Computed values

* Ba3LaTi4O12 (space group No. 123): r²SCAN density of states within about 0.4 eV of the Fermi energy 0.200 states/eV per atom
* LaPt4Au8 (space group No. 139): LDA density of states within about 0.4 eV of the Fermi energy 0.447 states/eV per atom
* rock-salt InAs (space group Fm-3m), Ni substituting for In, 1 in 16: r²SCAN density of states within about 0.4 eV of the Fermi energy 0.476 states/eV per atom
* ScInCS (space group No. 10): PBEsol density of states within about 0.4 eV of the Fermi energy 0.193 states/eV per atom, ΔE_mix vs. R-3m Sc2CS and R-3m In2CS 38.37 meV atom⁻¹